* amorphous In-Ga-Zn-O (In:Ga:Zn = 3:1:1), In atom (bonded to 5 O; to 6 O without the defect; 3.81 Å from the defect) at an O vacancy (charge +2; the missing O was bonded to 3 In and 1 Ga; nearest metals Ga at 2.1 Å, In at 2.5 Å, In at 2.5 Å, In at 2.7 Å and In at 3.3 Å): r²SCAN (remark: such values missed their lab check, which had only other elements; a learned potential made the glass) C_Q (e²qQ/h) of ¹¹⁵In 235 MHz, quadrupolar asymmetry 0.73
* Zn at the Σ5 (001) twist GB in bcc Mo, solute coverage of one atom per 0.99 nm²: r²SCAN (remark: only its sign was checked against measurements) ΔW_sep per solute atom (Rice-Wang), as-cleaved solute site, negative for embrittlement -1.01 eV, Δ(2γ_int), solute left at its as-cleaved site -0.16 J m-2
* H_i in an m-HfO₂(010) stack between TiN(001) electrodes with 3.7 O/nm² in excess, at a depth of 2.7 Å into the electrode from interface 1, 9.4×10¹³ cm⁻²: HSE (remark: one site in one model) QTAIM atomic charge of H 0.20 e
* polar orthorhombic ZrO₂ doped with 12.5% Ce (cation-site basis), dopant-ordered by filling adjacent cation planes perpendicular to the Pca2_1 c axis in turn, free of stress, Zr₂₈Ce₄O₆₄ per cell, coherent 180° polarization switching through the tetragonal (t) phase: GGA-PBEsol (remark: the same calculation in r2SCAN+rVV10 missed its lab check; real films switch at far lower fields) intrinsic coercive field from the maximum slope of the switching path, forward 5.0 MV/cm, intrinsic coercive field from max. dE/dP along the path, backward switching 5.0 MV/cm